zinc-blende SiGe, uniaxial strain ε = +3.6% along [001]
functional: MS2
mean atomic volume: 21.8 A^3/atom

rhombohedral Al$_5$P$_4$As [R3m]
functional: DFT (LDA)
formation energy from the elements: -0.60 eV per atom

tetragonal CHN [I4mm]
functional: vdW-DF-C09
lowest q = 0 optical phonon frequency ν$_{opt}$ (minus sign if imaginary): 258.7 cm^-1

trigonal MoCo$_2$Au$_2$ [P-3m1]
functional: rev-vdW-DF2
density of states within about 0.2 eV of the Fermi energy: 1.028 states/eV per atom
near-E$_F$ spin polarization: -18.86 %
largest local magnetic moment (spin contribution): 0.953 μB

tetragonal Ta$_4$TiW$_5$ [P4/mmm]
functional: PET-OMAD-S (machine-learned potential)
c$_{44}$: 49.03 GPa
polycrystalline Poisson's ratio ν (Hill average): 0.394
longitudinal sound speed in the polycrystalline material: 4.089 km/s
polycrystalline transverse sound velocity: 1.708 km/s
elastic Debye temperature θ$_D$: 226.7 K

BeCdSe2 [P-4m2], on the lattice of BeZnSe2
functional: r²SCAN+D4
computed smallest valence-to-conduction band gap at the same k-point: 2.592 eV

tetragonal SrMgAsBr [P4/nmm]
functional: DFT-PBEsol
elastic Debye temperature θ$_D$: 216.8 K

MgLa2SiO6 [I4/m]
functional: DFT-r2SCAN
low-frequency dielectric constant: 25.0

Na2Hf2O5 [C2/m]
functional: DFT-r2SCAN
theoretical density: 5.431 g/cm^3
average nearest-neighbor distance ⟨d$_{NN}$⟩: 2.014 Å
unit cell dimension a: 12.62 Å
unit cell dimension b: 3.858 Å
unit-cell edge length c: 6.077 Å
conventional unit cell angle β: 93.72 °

monoclinic K$_2$SrCd$_2$S$_4$ [C2/m]
functional: PET-OMat-S+D3(BJ) (machine-learned potential)
Hill-averaged shear modulus G$_H$: 13.95 GPa
isotropic Young's modulus in the Voigt–Reuss–Hill (VRH) scheme: 35.84 GPa
frequency of the highest optical mode at Γ in the computed cell: 298.7 cm^-1
polycrystalline Poisson's ratio ν (Hill average): 0.285
longitudinal sound speed in the polycrystalline material: 3.598 km/s
polycrystalline transverse sound velocity: 1.974 km/s

tetragonal MgHg$_4$Se$_4$Te [I-4m2]
functional: DFT (LDA)
formation energy from the elements: -0.37 eV per atom

ordered In0.25Ga0.25Al0.5Sb [P-42m]
functional: DFT (LDA)
mean atomic volume: 29.3 A^3/atom